First-principles data

DFT-HSE06 run on Ba5Cd6 (P-6m2) finished: D(E) averaged from about 0.4 eV below to about 0.4 eV above EF = 0.777 states/eV per atom
r2SCAN+D3(BJ)-ATM run on SnW2MoS8 (Pmm2) finished: D(E) averaged from about 0.4 eV below to about 0.4 eV above EF = 0.188 states/eV per atom
DFT-PBEsol run on Sc4BiSb2 (I-42d) finished: D(E) averaged from about 0.4 eV below to about 0.4 eV above EF = 0.959 states/eV per atom
WC run on Ca6AuZn5 (C2/m), In(Zn) defect (next to 8 Ca), 1 in 15 finished: D(E) averaged from about 0.4 eV below to about 0.4 eV above EF = 0.633 states/eV per atom
DFT-r2SCAN run on Sc2Pt3CuSi4 (P-4m2), neutral Sc-on-Pt antisite (5-fold site), 40-atom cell finished: D(E) averaged from about 0.4 eV below to about 0.4 eV above EF = 0.410 states/eV per atom
DFT-HSE06 run on ScZrN2 (P4/mmm), W(Sc) defect, 25% W finished: D(E) averaged from about 0.4 eV below to about 0.4 eV above EF = 0.226 states/eV per atom
DFT-HSE06 run on Zr4PdAu (P4/mmm), Au(Pd)^{×} defect, 24-atom cell finished: D(E) averaged from about 0.4 eV below to about 0.4 eV above EF = 0.492 states/eV per atom
DFT-r2SCAN run on Pd5Ag2 (C2/c), Pb(Ag) defect, 12.5% Pb finished: D(E) averaged from about 0.4 eV below to about 0.4 eV above EF = 1.146 states/eV per atom
DFT (LDA) run on IrPtCo6Ni2 (Pm) finished: D(E) averaged from about 0.4 eV below to about 0.4 eV above EF = 1.326 states/eV per atom, DOS spin polarization near EF = -47.57 %, maximum local spin moment = 1.737 Bohr magnetons
DFT-HSE06 run on Y8C3N (R-3m) finished: D(E) averaged from about 0.4 eV below to about 0.4 eV above EF = 0.487 states/eV per atom, isotropic shear modulus μ (Hill approximation) = 43.85 GPa, E_VRH = 110.0 GPa, c11 = 178.9 GPa, c12 = 46.55 GPa, c13 = 23.28 GPa
DFT-PBEsol run on Sr4Ag (R-3m), Au(Ag) defect, 1 in 7 finished: D(E) averaged from about 0.4 eV below to about 0.4 eV above EF = 0.991 states/eV per atom
optB88-vdW run on Pd5SnGe (P4/mmm) finished: D(E) averaged from about 0.4 eV below to about 0.4 eV above EF = 0.218 states/eV per atom
DFT-r2SCAN run on Pd2AuSn4 (C2/m) finished: D(E) averaged from about 0.4 eV below to about 0.4 eV above EF = 0.348 states/eV per atom
HSEsol run on AlB2-type YB2 (P6/mmm) finished: D(E) averaged from about 0.4 eV below to about 0.4 eV above EF = 0.248 states/eV per atom
DFT-PBEsol run on Nb2AuC (R-3m), Nb(i)^{×} defect, 28-atom cell finished: D(E) averaged from about 0.4 eV below to about 0.4 eV above EF = 0.495 states/eV per atom
PBEsol+D3(BJ) run on Ca2LaSe3 (P-3m1), neutral La-on-Ca antisite, 24-atom cell finished: D(E) averaged from about 0.4 eV below to about 0.4 eV above EF = 0.320 states/eV per atom